Computed values

[rev-vdW-DF2] α-cristobalite SiO2(101) with 4.9 single silanols per nm², band of the antisymmetric C-H stretch of CH3 bonded to Si (6 modes per cell) at the reacting site before the step O-SiMe3* + MoO2Cl2 → O-MoO2Cl* + SiMe3Cl (earlier: SiMe3(NMe2) binds at O-H and loses NMe2 as HNMe2), 1.6 nm² cell (remark: not checked against measurements): infrared band strength per cell for out-of-plane polarisation = 14 km/mol
[HSE] InP, Au hopping between interstitial positions, path: the lowest for long-range travel, charge +1 (remark: a rival form or path lies close; the same calculation in r2SCAN missed its lab check): lowest eigenvalue of the saddle-point elastic dipole tensor relative to the orientation-averaged ground state (positive for lattice expansion) = -2.8 eV, intermediate principal value of the saddle-point elastic dipole tensor relative to the orientation-averaged ground state (positive = expansive) = -1.3 eV, highest principal value of the activation elastic dipole tensor (saddle point minus orientation-averaged ground state, positive for expansion) = 1.0 eV
[HSE06 ΔSCF on r²SCAN geometries] m-ZrO2, Cu incorporated on the Zr sublattice, charge -1, atom: O with 3 Zr at 2.04 to 2.18 Å, 3.1 Å from the defect (remark: such values missed their lab check; the ground state's spin is unsure): ΔEB(O 1s) relative to the same site in the perfect lattice = -0.97 eV, ΔEB(O 1s) relative to the perfect-crystal O site average = -0.72 eV
[rev-vdW-DF2] surface reaction Ta(CH3)NCl2* → TaNCl2* + CH3* on the N termination of ε-phase TaN(10-11) (remark: an earlier saddle may be higher): stretched Ta-C bond length in the TS geometry (bond breaking) = 3.19 Å, magnitude of the TS imaginary frequency with the slab atoms held fixed = 148 1/cm, Q_ads^TS (Bader, net) = -0.97 e, E_ZPE(TS) − E_ZPE(IS) = -0.02 eV
[r²SCAN] NbAs in I41md, free-standing 2.95 nm thick (001) film, 20 atomic layers, unlike faces with the top one Nb-terminated, with 8.3 H atoms/nm² adsorbed in an ordered layer on the top face, 300 K, current along the more conductive in-plane <100> axis (remark: not checked against measurements; magnetic here, unlike the bulk, perhaps spuriously; its moments are unsure; functionals differ widely on its moments; not relaxed again in its lowest spin state; another spin state competes): ballistic conductance per unit width for a Fermi level shift of -0.2 eV = 11.8 G₀/nm, ballistic conductance per unit width for a Fermi level shift of -0.1 eV = 10.2 G₀/nm, ballistic conductance per unit width for a Fermi level shift of +0.1 eV = 6.01 G₀/nm, ballistic conductance per unit width for a Fermi level shift of +0.2 eV = 6.64 G₀/nm
[a mean-field microkinetic model on RPBE//rev-vdW-DF2 (worse than guessing on published processes)] tungsten thermal ALD on the W(110) surface by alternating WOF4 and N2H4 pulses, doses: 10 Pa for 2 s then 100 Pa for 10 s, with 5 s purges (remark: this model missed its lab check; saturation is unsure, as dense layers rebuild the surface; etching; that may be false, as this functional puts deposition too far uphill; etching may be this functional's error): net GPC (W, 400 °C) = -0.22 atoms/nm²
[r²SCAN-D4/SMD//B3LYP-D4] Si(OSiH3)F2–OSiH3 + H2O (aqueous Si–O cleavage, SiO2 cluster model), 1 further explicit water, in pure water, an alternative to the lowest path found, associative path (remark: this method missed its lab check): Gibbs energy of activation at 25 °C taken as the largest increase from the reactants or any preceding minimum = 64.5 kJ mol⁻¹
[RPBE//rev-vdW-DF2] dissociation of adsorbed Ni(PF3)3 into adsorbed Ni(PF3)2 and PF3 on the Al-terminated Ni2Al3(10-11) surface (remark: this method puts whole depositions too far uphill; an adsorbate has partly split): reaction energy at infinite separation of the adsorbed species = -1.81 eV